Computed values

* Cu3VTeS3 [R3m]: DFT (r2SCAN) no 2.769, refractive index nc (E ∥ c) 2.825
* Ga2AlAsSe3 [Cm]: DFT (r2SCAN) refractive index for light polarized at θ = 72° from z and φ = 0° from x 2.674, refractive index for light polarized at θ = 18° from z and φ = 180° from x 2.705, nb 2.738
* Lu2MoO6 [I-42m]: DFT (r2SCAN) no 2.008, refractive index nc (E ∥ c) 1.984
* CaGa4O7 [Pmn21]: DFT (r2SCAN) n (E ∥ a) 1.759, nb 1.751, refractive index nc (E ∥ c) 1.767
* Ge(BF4)2 [C2]: DFT (r2SCAN) nb 1.450, refractive index for light polarized at θ = 30° from z and φ = 0° from x 1.501, refractive index for light polarized at θ = 60° from z and φ = 180° from x 1.520
* AgCu2NbSe4 [P-42m]: r2SCAN and r2SCAN+rVV10 no 2.614, refractive index nc (E ∥ c) 2.469
* ordered AgGaTe0.5S1.5 [C2]: DFT (r2SCAN) refractive index for light polarized at θ = 85° from z and φ = 180° from x 2.618, nb 2.655, refractive index for light polarized at θ = 5° from z and φ = 0° from x 2.716
* SnP3O9 [P312]: DFT (r2SCAN) no 1.533, refractive index nc (E ∥ c) 1.592
* MgIn2GeO6 [R3]: DFT (r2SCAN) no 2.010, refractive index nc (E ∥ c) 1.955
* Y2Bi2O7 [Cm]: DFT (r2SCAN) nb 2.187, refractive index for light polarized at θ = 27° from z and φ = 0° from x 2.255, refractive index for light polarized at θ = 63° from z and φ = 180° from x 2.320
* In4Sn3O12 [P1]: DFT (r2SCAN) refractive index for light polarized at θ = 29° from z and φ = 165° from x 2.098, refractive index for light polarized at θ = 63° from z and φ = −41° from x 2.103, refractive index for light polarized at θ = 79° from z and φ = 55° from x 2.105
* ordered Mg0.5Cd0.5Se [P-4m2]: r2SCAN and r2SCAN+rVV10 no 2.279, refractive index nc (E ∥ c) 2.267
* Ca2NbO3N [Cmc21]: DFT (r2SCAN) n (E ∥ a) 1.981, nb 2.156, refractive index nc (E ∥ c) 2.191
* WMo2Te6 [P3m1]: DFT (r2SCAN) no 4.214, refractive index nc (E ∥ c) 2.630
* ordered MgSe0.75S0.25 [R3m]: r2SCAN and r2SCAN+rVV10 no 2.035, refractive index nc (E ∥ c) 2.031
* TlNbOBr4 [C2]: r2SCAN and r2SCAN+rVV10 refractive index for light polarized at θ = 71° from z and φ = 0° from x 2.152, nb 2.188, refractive index for light polarized at θ = 19° from z and φ = 180° from x 2.496